With PBEsol, we obtain for Ga₄As₃N [No. 215] (remark: doubtful) a density of states within about 0.2 eV of the Fermi level of 0.091 states/eV per atom.
With r2SCAN, we obtain for TiNbCSi [No. 160] (using the HfNbCSi cell parameters) a density of states within about 0.2 eV of the Fermi level of 0.761 states/eV per atom and a mean Fermi velocity of 3.306 10⁵ m/s.
With PBEsol, we obtain for CaTaO₃ [No. 221] (+0.75% strain applied along the [110] axis) a density of states within about 0.2 eV of the Fermi level of 0.226 states/eV per atom, an energy relative to the unstrained cell of 0.180 meV/atom and a uniaxial stress, positive in tension of 0.640 GPa.
With optB88-vdW, we obtain for Ti₂NbN₃ [No. 139] ((001) biaxial strain, ε = +2.4%) a density of states within about 0.2 eV of the Fermi level of 0.459 states/eV per atom.
Calculations on IrAgCdSn [P21] with PBE yield a density of states within about 0.2 eV of the Fermi level of 0.249 states/eV per atom.
Calculations on cubic SrMoO3 [Pm-3m] with PBE yield a density of states within about 0.2 eV of the Fermi level of 0.379 states/eV per atom.
With r2SCAN, we obtain for Cr₃AlB₄ [No. 47] a density of states within about 0.2 eV of the Fermi level of 0.404 states/eV per atom.
Calculations on β-brass (CuZn) with PBE yield a density of states within about 0.2 eV of the Fermi level of 0.253 states/eV per atom, a mean Fermi velocity of 13.44 10⁵ m/s, a shear modulus (Hill average) of 32.77 GPa, a Young's modulus (Hill average) of 89.70 GPa, an elastic constant C11 of 121.6 GPa and an elastic constant C12 of 109.8 GPa. Experiment gives it a shear modulus of 36.9 GPa (298 K, Hill average of single-crystal elastic constants, ultrasonic), a C11 of 129.1 GPa (bcc, single crystal, ordered) and a C12 of 109.7 GPa (single crystal). Experiment gives CuZn (bcc) a Young's modulus of 98.067 GPa (polycrystal).
With PBEsol, we obtain for L11 NiCu [R-3m] a density of states within about 0.2 eV of the Fermi level of 0.852 states/eV per atom and a mean Fermi velocity of 3.478 10⁵ m/s.
Calculations on RuTaO₄ [No. 65] with PBE yield a density of states within about 0.2 eV of the Fermi level of 0.553 states/eV per atom, a spin polarisation near the Fermi level of -49.51 % and a largest spin moment on one atom of 0.766 μB.
Calculations on Hf₄ZrCN₄ [No. 160] ((0001) biaxial strain, ε = +2%) with PBE yield a density of states within about 0.2 eV of the Fermi level of 0.312 states/eV per atom, an energy relative to the unstrained cell of 13.67 meV/atom and a mean in-plane stress, positive in tension of 9.229 GPa.
With LDA, we obtain for MoFeAl₆ [No. 12] a density of states within about 0.2 eV of the Fermi level of 0.522 states/eV per atom.
With LAK, we obtain for NiSnS₂ [No. 164] a density of states within about 0.2 eV of the Fermi level of 0.685 states/eV per atom and a mean Fermi velocity of 4.667 10⁵ m/s.
Calculations on V₂WCrN₂ [No. 99] with PBE yield a density of states within about 0.2 eV of the Fermi level of 0.506 states/eV per atom.
With LDA, we obtain for AuPdPtSn [No. 216] a density of states within about 0.2 eV of the Fermi level of 0.429 states/eV per atom and a mean Fermi velocity of 8.831 10⁵ m/s.
Calculations on BiCoO₂S [No. 99] with AM05 (remark: doubtful) yield a density of states within about 0.2 eV of the Fermi level of 0.769 states/eV per atom.
With PBE, we obtain for PdCd [No. 187] (using the AgCd cell parameters) a density of states within about 0.2 eV of the Fermi level of 0.485 states/eV per atom, a mean Fermi velocity of 7.013 10⁵ m/s, a shear modulus (Hill average) of 20.86 GPa, a Young's modulus (Hill average) of 55.93 GPa, an elastic constant C11 of 79.59 GPa and an elastic constant C12 of 42.59 GPa.
Calculations on Mo₂PtAg [No. 25] (-1.2% strain applied along the [010] axis) with vdW-DF-cx yield a density of states within about 0.2 eV of the Fermi level of 0.557 states/eV per atom.
With PBE, we obtain for WTi₂V₂C₅ [No. 160] a density of states within about 0.2 eV of the Fermi level of 0.342 states/eV per atom.
With PBEsol, we obtain for CuAl [Pm-3m] a density of states within about 0.2 eV of the Fermi level of 0.317 states/eV per atom, a mean Fermi velocity of 8.483 10⁵ m/s, a Drude plasma energy (mean over directions) of 7.473 eV and a resistivity times mean free path, ρλ (mean over directions) of 9.215 10⁻¹⁶ Ω m².
With LDA, we obtain for Cu4PdNiSn2 [Pmm2] a density of states within about 0.2 eV of the Fermi level of 0.392 states/eV per atom.
Calculations on NiAgCuIn [No. 47] with AM05 yield a density of states within about 0.2 eV of the Fermi level of 0.422 states/eV per atom and a mean Fermi velocity of 6.410 10⁵ m/s.
Calculations on a freestanding sheet of Re₃S₄Se₂ with r2SCAN yield a density of states within about 0.2 eV of the Fermi level of 0.318 states/eV per atom.
Calculations on AuAlPBr [No. 160] with rev-vdW-DF2 yield a density of states within about 0.2 eV of the Fermi level of 0.281 states/eV per atom and a mean Fermi velocity of 4.318 10⁵ m/s.
With PBE, we obtain for a freestanding sheet of NbMoTe₄ (in-plane εxx = εyy = +0.5%) a density of states within about 0.2 eV of the Fermi level of 0.376 states/eV per atom, an energy relative to the unstrained cell of 0.581 meV/atom and a mean in-plane stress, positive in tension of 0.507 N/m.
Calculations on Zr2Ti3N5 [C2/m] (+1.2% uniaxial strain along [001]) with PBE yield a density of states within about 0.2 eV of the Fermi level of 0.424 states/eV per atom, an energy relative to the unstrained cell of 1.601 meV/atom and a uniaxial stress, positive in tension of 4.109 GPa.
Calculations on ordered W₀.₈Mo₀.₂C [No. 8] (-2% strain applied along the [010] axis) with r2SCAN yield a density of states within about 0.2 eV of the Fermi level of 0.145 states/eV per atom, an energy relative to the unstrained cell of 8.799 meV/atom and a uniaxial stress, positive in tension of -13.47 GPa.
With r²SCAN+rVV10, we obtain for CaCo2CO [Fmmm] a density of states within about 0.2 eV of the Fermi level of 0.470 states/eV per atom.
Calculations on C15 ZrZn₂ [No. 227] with LAK yield a density of states within about 0.2 eV of the Fermi level of 1.171 states/eV per atom.
With GFN1-xTB (tight binding), we obtain for a sheet of NbW2S5Se a density of states within about 0.2 eV of the Fermi level of 0.633 states/eV per atom.
Calculations on NbCrGe [No. 189] with TPSS yield a density of states within about 0.2 eV of the Fermi level of 0.562 states/eV per atom.
Calculations on HgPbO3 [R32] (+1% biaxial strain in the (0001) plane) with LAK (remark: doubtful) yield a density of states within about 0.2 eV of the Fermi level of 0.081 states/eV per atom.